Computed values

Calculations on SOCl2 adsorbed on bare Ir(111) (coverage 0.98 per nm², reacted: split into SO (on Ir) and 2 × Cl (on Ir), 2 S-Cl bonds opened) with r2SCAN+rVV10 yield a length of the shortest adsorbate-to-surface Cl-Ir bond of 2.46 Å, a length of the shortest adsorbate-to-surface S-Ir bond of 2.28 Å and a length of the shortest adsorbate-to-surface O-Ir bond of 2.08 Å.